Simulation summary

crystal	case	functional	remark	result
Al–Si pair (neutral atoms, isolated)	lowest electronic state found, head-on collision, by centre-of-mass energy	scalar-relativistic LDA	not checked against measurements	r_min(E = 1000 eV) 0.3775 Å; r_min(E = 3000 eV) 0.2317 Å
Y–W pair (neutral atoms, isolated)	lowest electronic state found, head-on collision, by centre-of-mass energy	scalar-relativistic LDA	not checked against measurements	r_min(E = 300 eV) 0.935 Å; r_min(E = 1000 eV) 0.698 Å; r_min(E = 3000 eV) 0.515 Å
B–Os pair (neutral atoms, isolated)	lowest electronic state found, head-on collision, by centre-of-mass energy	scalar-relativistic LDA	not checked against measurements; lacks spin-orbit coupling, which matters here	r_min(E = 1 eV) 1.310 Å; r_min(E = 3 eV) 1.270 Å; r_min(E = 10 eV) 1.174 Å; r_min(E = 30 eV) 1.026 Å; r_min(E = 100 eV) 0.812 Å; r_min(E = 300 eV) 0.614 Å
Na–Tc pair (neutral atoms, isolated)	lowest electronic state found, head-on collision, by centre-of-mass energy	scalar-relativistic ωB97M-V	not checked against measurements	r_min(E = 1000 eV) 0.4907 Å; r_min(E = 3000 eV) 0.3219 Å
an isolated pair of neutral Ne and P atoms	lowest electronic state found, head-on collision, by centre-of-mass energy	scalar-relativistic Hartree-Fock	not checked against measurements	r_min(E = 1000 eV) 0.350 Å; r_min(E = 3000 eV) 0.2148 Å
C–Mg pair (neutral atoms, isolated)	lowest electronic state found, head-on collision, by centre-of-mass energy	scalar-relativistic PBE0	not checked against measurements	r_min(E = 1 eV) 1.554 Å; r_min(E = 3 eV) 1.450 Å; r_min(E = 10 eV) 1.233 Å; r_min(E = 30 eV) 0.933 Å; r_min(E = 100 eV) 0.644 Å; r_min(E = 300 eV) 0.4483 Å
Be–Ag pair (neutral atoms, isolated)	lowest electronic state found, head-on collision, by centre-of-mass energy	scalar-relativistic MP2	not checked against measurements	r_min(E = 1 eV) 1.593 Å; r_min(E = 3 eV) 1.466 Å; r_min(E = 10 eV) 1.248 Å; r_min(E = 30 eV) 1.019 Å; r_min(E = 100 eV) 0.777 Å; r_min(E = 300 eV) 0.557 Å
K–Re pair (neutral atoms, isolated)	lowest electronic state found, head-on collision, by centre-of-mass energy	scalar-relativistic MP2	not checked against measurements; lacks spin-orbit coupling, which matters here	r_min(E = 3 eV) 2.050 Å; r_min(E = 10 eV) 1.642 Å; r_min(E = 30 eV) 1.368 Å; r_min(E = 100 eV) 1.077 Å
an isolated pair of neutral Nb and Cd atoms	lowest electronic state found, head-on collision, by centre-of-mass energy	scalar-relativistic CCSD(T)	not checked against measurements	r_min(E = 3000 eV) 0.4914 Å
Kr–Sr pair (neutral atoms, isolated)	lowest electronic state found, head-on collision, by centre-of-mass energy	scalar-relativistic MP2	not checked against measurements	r_min(E = 3000 eV) 0.447 Å
P–Fe pair (neutral atoms, isolated)	lowest electronic state found, head-on collision, by centre-of-mass energy	scalar-relativistic ωB97M-V	not checked against measurements	r_min(E = 1000 eV) 0.4599 Å; r_min(E = 3000 eV) 0.3047 Å
Ba–Ta pair (neutral atoms, isolated)	lowest electronic state found, head-on collision, by centre-of-mass energy	scalar-relativistic PBE0	not checked against measurements; lacks spin-orbit coupling, which matters here	r_min(E = 1 eV) 2.151 Å; r_min(E = 3 eV) 2.016 Å; r_min(E = 10 eV) 1.804 Å; r_min(E = 30 eV) 1.562 Å; r_min(E = 100 eV) 1.272 Å
Ni–La pair (neutral atoms, isolated)	lowest electronic state found, head-on collision, by centre-of-mass energy	scalar-relativistic ωB97M-V	not checked against measurements	r_min(E = 1 eV) 1.712 Å; r_min(E = 3 eV) 1.636 Å; r_min(E = 10 eV) 1.486 Å; r_min(E = 30 eV) 1.299 Å; r_min(E = 100 eV) 1.066 Å; r_min(E = 300 eV) 0.858 Å
an isolated pair of neutral Al and Rb atoms	lowest electronic state found, head-on collision, by centre-of-mass energy	scalar-relativistic PBE0	not checked against measurements	r_min(E = 1000 eV) 0.501 Å; r_min(E = 3000 eV) 0.3266 Å
an isolated pair of neutral Nb and La atoms	lowest electronic state found, head-on collision, by centre-of-mass energy	scalar-relativistic PBE0	not checked against measurements	r_min(E = 1 eV) 1.864 Å; r_min(E = 3 eV) 1.800 Å; r_min(E = 10 eV) 1.664 Å; r_min(E = 30 eV) 1.478 Å; r_min(E = 100 eV) 1.221 Å; r_min(E = 300 eV) 0.967 Å
an isolated pair of neutral F and Cd atoms	lowest electronic state found, head-on collision, by centre-of-mass energy	scalar-relativistic r2SCAN	not checked against measurements	r_min(E = 1 eV) 1.545 Å; r_min(E = 3 eV) 1.480 Å; r_min(E = 10 eV) 1.343 Å; r_min(E = 30 eV) 1.161 Å; r_min(E = 100 eV) 0.912 Å; r_min(E = 300 eV) 0.687 Å
Sc–Br pair (neutral atoms, isolated)	lowest electronic state found, head-on collision, by centre-of-mass energy	scalar-relativistic ωB97M-V	not checked against measurements	r_min(E = 1 eV) 1.802 Å; r_min(E = 3 eV) 1.730 Å; r_min(E = 10 eV) 1.572 Å; r_min(E = 30 eV) 1.349 Å; r_min(E = 100 eV) 1.053 Å; r_min(E = 300 eV) 0.794 Å
Ar–Ag pair (neutral atoms, isolated)	lowest electronic state found, head-on collision, by centre-of-mass energy	scalar-relativistic ωB97M-V	not checked against measurements	r_min(E = 1 eV) 2.230 Å; r_min(E = 3 eV) 1.931 Å; r_min(E = 10 eV) 1.624 Å; r_min(E = 30 eV) 1.348 Å; r_min(E = 100 eV) 1.047 Å; r_min(E = 300 eV) 0.810 Å
K–Y pair (neutral atoms, isolated)	lowest electronic state found, head-on collision, by centre-of-mass energy	scalar-relativistic PBE0	not checked against measurements	r_min(E = 1000 eV) 0.553 Å; r_min(E = 3000 eV) 0.3792 Å
an isolated pair of neutral Sn and Te atoms	lowest electronic state found, head-on collision, by centre-of-mass energy	scalar-relativistic Hartree-Fock	not checked against measurements	r_min(E = 1000 eV) 0.739 Å; r_min(E = 3000 eV) 0.532 Å
P–Hg pair (neutral atoms, isolated)	lowest electronic state found, head-on collision, by centre-of-mass energy	scalar-relativistic CCSD(T)	not checked against measurements	r_min(E = 1000 eV) 0.594 Å
an isolated pair of neutral Al and Ta atoms	lowest electronic state found, head-on collision, by centre-of-mass energy	scalar-relativistic MP2	not checked against measurements	r_min(E = 300 eV) 0.777 Å; r_min(E = 3000 eV) 0.3816 Å
Y–La pair (neutral atoms, isolated)	lowest electronic state found, head-on collision, by centre-of-mass energy	scalar-relativistic CCSD(T)	not checked against measurements	r_min(E = 1000 eV) 0.707 Å
Fe–W pair (neutral atoms, isolated)	lowest electronic state found, head-on collision, by centre-of-mass energy	scalar-relativistic MP2	not checked against measurements; lacks spin-orbit coupling, which matters here; far from CCSD(T), as second order isn't enough	r_min(E = 3 eV) 1.400 Å; r_min(E = 10 eV) 1.332 Å; r_min(E = 30 eV) 1.218 Å